DFT results

[r²SCAN] NbScC₂ (I4₁/amd, No. 141), slab: large (remark: −0.82 eV on another face): adsorption energy of H by r2SCAN = -0.56 eV
[r²SCAN] Ti₈N₅ (P4̄m2, No. 115): bulk modulus = 220 GPa
[the study of doping limits (r²SCAN, against HSE06's band edges)] Ir₂In₂Sr₃Ba₃O₁₂ (R32, No. 155): p-type doping limit above the valence-band top = -1.54 eV, n-type doping limit below the conduction-band bottom = 1.72 eV
[r²SCAN+rVV10] MgCs₂H₄ (I4/mmm, No. 139): density = 3.69 g/cm³, energy above competing phases = -1 meV/atom, cohesive energy = 2.18 eV/atom